Simulation summary

Within DFT (r2SCAN), HfPd6Au (P4/mmm) is found to have a Hf 5d electron count per atom (filled states) of 2.6, a hafnium 5d band centre (filled states only, Fermi level at zero) of -3.07 eV, a Pd 4d electron count per atom (filled states) of 9.3, a palladium 4d band centre (filled states only, Fermi level at zero) of -2.61 eV, an Au 5d electron count per atom (filled states) of 9.7 and a gold 5d band centre (filled states only, Fermi level at zero) of -4.12 eV.
Within DFT (r2SCAN), Ga₄Au₃Sr₂Sb (P4̄m2) is found to have a Sb 5s electron count per atom (filled states) of 1.6, an antimony 5s band centre (filled states only, Fermi level at zero) of -9.63 eV, a Sb 5p electron count per atom (filled states) of 3.4 and an antimony 5p band centre (filled states only, Fermi level at zero) of -3.97 eV.
InBiCs₂Br₆ (P2₁/c) was studied in r2SCAN+rVV10, where its Cs 5p electron count per atom (filled states) equals 6.0, its occupied Cs 5p band center relative to the valence band maximum equals -8.70 eV, its Bi 6s electron count per atom (filled states) equals 2.0, its occupied Bi 6s band center relative to the valence band maximum equals -11.08 eV, its Bi 6p electron count per atom (filled states) equals 2.1 and its In 5s electron count per atom (filled states) equals 1.8.
Within DFT (r2SCAN), Li₂HgHF₆ (C2/m) is found to have a Hg 5d electron count per atom (filled states) of 9.5, an occupied Hg 5d band center relative to the valence band maximum of -5.05 eV, a H 1s electron count per atom (filled states) of 0.3, an occupied H 1s band center relative to the valence band maximum of -6.38 eV, a F 2p electron count per atom (filled states) of 5.7 and an occupied F 2p band center relative to the valence band maximum of -2.42 eV.
HfVP₃O₁₂ (R3c) was studied in DFT (r2SCAN), where its O 2p electron count per atom (filled states) equals 5.0 and its occupied O 2p band center relative to the valence band maximum equals -2.92 eV.
VFeAsO₆ (P4₂nm) was studied in r2SCAN+U, where its Fe 3d electron count per atom (filled states) equals 5.6, its occupied Fe 3d band center relative to the valence band maximum equals -5.93 eV, its V 3d electron count per atom (filled states) equals 2.9, its occupied V 3d band center relative to the valence band maximum equals -2.93 eV, its As 4s electron count per atom (filled states) equals 0.6 and its occupied As 4s band center relative to the valence band maximum equals -10.14 eV.
Within r2SCAN+rVV10, K3CeNp3S8 (R-3m) is found to have a K 3p electron count per atom (filled states) of 6.0, a potassium 3p band centre (filled states only, Fermi level at zero) of -14.30 eV, a Ce 5d electron count per atom (filled states) of 1.9, a Ce 4f electron count per atom (filled states) of 1.2, a cerium 4f band centre (filled states only, Fermi level at zero) of -0.63 eV and a Np 6d electron count per atom (filled states) of 2.0.
C32H22F2N6NiS4 (P-1) was studied in r2SCAN+rVV10, where its H 1s electron count per atom (filled states) equals 0.6, its occupied H 1s band center relative to the valence band maximum equals -7.14 eV, its S 3p electron count per atom (filled states) equals 4.3, its occupied S 3p band center relative to the valence band maximum equals -3.15 eV, its F 2p electron count per atom (filled states) equals 5.2 and its occupied F 2p band center relative to the valence band maximum equals -7.11 eV.
Y2AuSi3 (Fmmm) was studied in DFT (r2SCAN), where its Y 4d electron count per atom (filled states) equals 2.2, its yttrium 4d band centre (filled states only, Fermi level at zero) equals -2.74 eV, its Au 5d electron count per atom (filled states) equals 9.5, its gold 5d band centre (filled states only, Fermi level at zero) equals -6.31 eV, its Si 3p electron count per atom (filled states) equals 3.1 and its silicon 3p band centre (filled states only, Fermi level at zero) equals -4.14 eV.
Within r2SCAN+U, K₂Pu₃O₁₄Se₂ (P1̄) is found to have a Se 4p electron count per atom (filled states) of 2.1, an occupied Se 4p band center relative to the valence band maximum of -4.85 eV, an O 2p electron count per atom (filled states) of 4.5 and an occupied O 2p band center relative to the valence band maximum of -2.73 eV.
CrBr₃ (R3̄) was studied in r2SCAN+U+rVV10, where its Cr 3d electron count per atom (filled states) equals 4.6, its occupied Cr 3d band center relative to the valence band maximum equals -2.20 eV, its Br 4p electron count per atom (filled states) equals 5.3 and its occupied Br 4p band center relative to the valence band maximum equals -2.00 eV.
GaMg₂Sr (P4/nmm) was studied in DFT (r2SCAN), where its Ga 4s electron count per atom (filled states) equals 1.7, its gallium 4s band centre (filled states only, Fermi level at zero) equals -5.99 eV, its Ga 4p electron count per atom (filled states) equals 3.6 and its gallium 4p band centre (filled states only, Fermi level at zero) equals -1.52 eV.